Computed values

* FeSbO4 (Cmmm): r²SCAN+rVV10 volume 11.0 Å³ per atom
* TlSnTe2 (I-42m): r²SCAN density 6.87 g/cm³, energy above competing phases 33 meV/atom, cohesive energy 2.75 eV/atom
* PtTe2 (P-3m1): r²SCAN+D4 formation energy -0.43 eV per atom [expt.: formation enthalpy = -14 kcal/mol (298 K)]
* MgCu2Au5 (P4/mmm): r²SCAN density 14.83 g/cm³, energy above competing phases 5 meV/atom, cohesive energy 3.55 eV/atom, states at Fermi level 0.30 per eV per atom
* Li2PdO2 (Immm): evGW0 computed band gap 3.48 eV
* α-Ta2C (P-3m1): GGA-PBE net magnetic moment 0.00 μB per atom
* LaPt2B (P6222): r²SCAN bulk modulus 136 GPa
* BaLaMn2O6 (Fm-3m): r²SCAN+U volume 12.0 Å³ per atom
* Ag2SeCl6 (R-3): rev-vdW-DF2 computed band gap 2.06 eV
* BaCoWO6 (P312), transition: Néel: r²SCAN+U fit to orders, Monte Carlo Néel temperature by the fit to orders 6 K
* LuY3S4I4 (Cmm2): r²SCAN+rVV10 volume 33.5 Å³ per atom
* In2TiBr6 (P4/mnc): r²SCAN+rVV10 (remark: the crystal is unstable) energy to give off solid Br 1.04 eV per atom